DFT results

TASK gives O_i near the amorphous-Al$_2$O$_3$/β-Ga$_2$O$_3$($\bar{2}$01) heterointerface (at a depth of 3.1 Å in amorphous Al$_2$O$_3$ from interface 1, bonded to 2 Al + 1 O for q = +2 and to 3 Al for q = -2) (remark: one site in one model; the same calculation in HSE06 missed its lab check) a thermodynamic transition level ε(0/-2) relative to the β-Ga$_2$O$_3$ VBM of 2.21 eV. HISS predicts that an O vacancy with added N near the interface of amorphous SiO$_2$ on β-Ga$_2$O$_3$($\bar{2}$01) (interface 1, 1.0 Å deep in β-Ga$_2$O$_3$) (remark: one site in one model; a metastable level in HSE06; the passivant doesn't stay bonded at the defect; the defect moves or rebonds away from this site; includes a wider rearrangement of the stack; the same calculation in HSE06 missed its lab check) has a thermodynamic transition level ε(+4/+3) relative to the β-Ga$_2$O$_3$ VBM of 2.81 eV.